Calculations on HfMn4Zn [F-43m] with MACE-MPA-0 (machine-learned potential) yield a bulk modulus of 150 GPa.
Calculations on Ba4Ge3O10 [I4/mmm] (-1.5% uniaxial strain along [110]) with PET-MAD-S 1.6+D3(BJ) (machine-learned potential) yield a lowest optical phonon at the zone centre (negative if imaginary) of 68.09 cm⁻¹.
Calculations on Ag2GaAlS4 [I-4] with GGA-PBEsol yield a hole mass (harmonic mean over directions) of 0.525 m_e, a shear modulus (Hill average) of 21.45 GPa, a Young's modulus (Hill average) of 58.64 GPa, an elastic constant C11 of 94.86 GPa and an elastic constant C12 of 65.70 GPa.
With r²SCAN, we obtain for CuAlC4N4 [P-43m] a static permittivity of 3.4.
Calculations on Al2In2PAsSb2 [Cm] (-1.5% uniaxial strain along [100]) with r²SCAN yield a lowest optical phonon at the zone centre (negative if imaginary) of 38.17 cm⁻¹.
With optB88-vdW, we obtain for Ge4S2Se5Te [P3m1] a density of states within about 0.4 eV of the Fermi level of 0.339 states/eV per atom.
Calculations on ordered Hg0.5Cd0.5Te [Cm] with r²SCAN+D3(BJ)+SOC (remark: doubtful: the gap is so narrow that the bands may be crossed or inverted) yield a calculated band gap of 0.11 eV.
Calculations on ScZrV2Bi2 [I4mm] with rev-vdW-DF2 yield a density of states within about 0.2 eV of the Fermi level of 0.771 states/eV per atom.